Calculated properties

GeBi2Ga2Te7 (space group P3m1), P = 6 GPa by LDA (remark: doubtful: the average over energy may be far from the value at the Fermi level itself, and can even change the other way) => density of states within about 0.4 eV of the Fermi level 0.343 states/eV per atom
HfZr2Ta3N6 (space group Pmm2), -0.5% equibiaxial strain in (010) by PBE => density of states within about 0.4 eV of the Fermi level 0.368 states/eV per atom, energy relative to the unstrained cell 1.202 meV/atom, mean in-plane stress, positive in tension -3.407 GPa
Au3Cu3Sn5In (space group P3m1) by r²SCAN => density of states within about 0.4 eV of the Fermi level 0.322 states/eV per atom
Sr2CaRu3O9 (space group P4/mmm) by AM05 => density of states within about 0.4 eV of the Fermi level 0.602 states/eV per atom, spin polarisation near the Fermi level 4.72 %, largest spin moment on one atom 1.182 μB
simple cubic bismuth, input structure in space group P21/m by PBEsol => density of states within about 0.4 eV of the Fermi level 0.605 states/eV per atom, energy relative to the Pm-3m structure -1.88 meV/atom
alpha-Ti3C2Si, +3% equibiaxial strain in (0001) by PBEsol => density of states within about 0.4 eV of the Fermi level 0.323 states/eV per atom
Ti5SnN6 (space group C2/m), +4.5% equibiaxial strain in (001), other strain components zero by PBE => density of states within about 0.4 eV of the Fermi level 0.550 states/eV per atom, energy relative to the unstrained cell 65.69 meV/atom, mean in-plane stress, positive in tension 20.47 GPa
Ni2Ge (space group Pnma), -3% biaxial strain in the (100) plane by PBEsol+SOC => density of states within about 0.4 eV of the Fermi level 0.432 states/eV per atom
InAgO (space group Cmme) by PBE => density of states within about 0.4 eV of the Fermi level 0.126 states/eV per atom
Hf2TaTiO8 (space group P-4m2) by PBEsol+U (remark: doubtful) => density of states within about 0.4 eV of the Fermi level 0.228 states/eV per atom, spin polarisation near the Fermi level 44.78 %
RhCo2 (space group P-6m2), -1% axial strain in the [0001] direction by PBE => density of states within about 0.4 eV of the Fermi level 1.134 states/eV per atom, spin polarisation near the Fermi level -28.32 %, largest spin moment on one atom 1.922 μB, uniaxial stress, positive in tension -3.480 GPa
Hf2ZrNbO8 (space group Pmm2), -1.2% axial strain in the [001] direction by PBEsol (remark: doubtful) => density of states within about 0.4 eV of the Fermi level 0.253 states/eV per atom
CoAgCuPd (space group P3m1), +2.4% biaxial strain in the (0001) plane, other dimensions held by PBEsol => density of states within about 0.4 eV of the Fermi level 0.844 states/eV per atom, spin polarisation near the Fermi level -59.84 %, largest spin moment on one atom 1.855 μB, mean in-plane stress, positive in tension 6.444 GPa
WTa3O8 (space group Pmmm), +1.6% uniaxial strain along [100] by PBE => density of states within about 0.4 eV of the Fermi level 0.464 states/eV per atom, energy relative to the unstrained cell 2.609 meV/atom, uniaxial stress, positive in tension 4.274 GPa
ordered WGe0.5Si0.5O4 (space group Pmmm) by PBE => density of states within about 0.4 eV of the Fermi level 0.318 states/eV per atom
SrMnCO2 (space group Pmmm) by PBEsol => density of states within about 0.4 eV of the Fermi level 0.395 states/eV per atom, largest spin moment on one atom 1.850 μB
ZrTaTi6Si8 (space group Pmm2), P = 12 GPa by PBE => density of states within about 0.4 eV of the Fermi level 0.544 states/eV per atom
Au9Ag2CuIn3 (space group P3m1) by PBEsol => density of states within about 0.4 eV of the Fermi level 0.330 states/eV per atom
Ag2SrTa2Te7 (space group I4/mmm) by PBEsol => density of states within about 0.4 eV of the Fermi level 0.490 states/eV per atom
W2Ti2SeSTe6 (space group Pm), +1.5% biaxial strain in the (001) plane by optB88-vdW => density of states within about 0.4 eV of the Fermi level 0.387 states/eV per atom, energy relative to the unstrained cell 4.861 meV/atom, mean in-plane stress, positive in tension 1.957 GPa
LiMgC12 (space group P6/mmm) by PBE => density of states within about 0.4 eV of the Fermi level 0.162 states/eV per atom, shear modulus (Hill average) 111.9 GPa, Young's modulus (Hill average) 272.0 GPa, elastic constant C11 870.2 GPa, elastic constant C12 142.1 GPa, elastic constant C13 10.71 GPa
zirconium monosilicide (ZrSi) (space group Pm-3m) by LDA => density of states within about 0.4 eV of the Fermi level 1.228 states/eV per atom
Mn2PdZn (space group P4/mmm) by vdW-DF-C09 => density of states within about 0.4 eV of the Fermi level 0.815 states/eV per atom, largest spin moment on one atom 3.779 μB
SbVTe4 (space group P63/mmc) by PBE+D3(BJ) => density of states within about 0.4 eV of the Fermi level 0.699 states/eV per atom, spin polarisation near the Fermi level 38.31 %, largest spin moment on one atom 1.275 μB
SrMg4Zr (space group P-6m2) by PBE => density of states within about 0.4 eV of the Fermi level 0.988 states/eV per atom
Ir2PtCuAl8 (space group C222), -1.2% axial strain in the [001] direction by PBEsol (remark: doubtful: the average over energy may be far from the value at the Fermi level itself, and can even change the other way) => density of states within about 0.4 eV of the Fermi level 0.425 states/eV per atom
ZrTiGe2 (space group Pmma) by PBE => density of states within about 0.4 eV of the Fermi level 0.564 states/eV per atom
Ca2Ni6P5 (space group I4/mmm), -3% axial strain in the [001] direction by r²SCAN => density of states within about 0.4 eV of the Fermi level 0.501 states/eV per atom
WSnSe4 (space group Pmn21) by LAK => density of states within about 0.4 eV of the Fermi level 0.351 states/eV per atom
InNa3O2 (space group Pmmm) by PBEsol => density of states within about 0.4 eV of the Fermi level 0.247 states/eV per atom
T2-Mo5B2Si, P = 10 GPa by PBE => density of states within about 0.4 eV of the Fermi level 0.584 states/eV per atom
ordered SnS1.25Te0.75 (space group Cm), +1.5% equibiaxial strain in (100) by LDA => density of states within about 0.4 eV of the Fermi level 0.242 states/eV per atom